First-principles data

With RPBE ΔSCF on r2SCAN+rVV10 geometries, we obtain for a Cl atom (bonded to P; one of 3 alike) of intact adsorbed PCl3 on (2×2)-O_hcp/Ru(0001) at θ_O = 0.25 (adsorbate coverage of 0.99 per nm²) (remark: not checked against measurements; at best metastable, as a reacted form is lower) a ΔBE(Cl 2p3/2) vs. Cl bonded to P in PCl3(g) (adsorbate-free surface work function Φ added) of -2.25 eV. Calculations on a Cl atom (bonded to Ga of the surface; accepting 3 H bonds from O) of reacted HCl (split into Cl (on Ga) and H (on O)) on hydroxylated β-Ga2O3(010) (5.8 terminal OH/nm², 5.8 bridging OH/nm²) (adsorbate coverage of 0.73 per nm²) with HSE06 ΔSCF on r2SCAN+rVV10 geometries (remark: not checked against measurements; other products may be lower) yield a ΔBE(Cl 2p3/2) vs. Cl bonded to H in HCl(g) of -4.04 eV.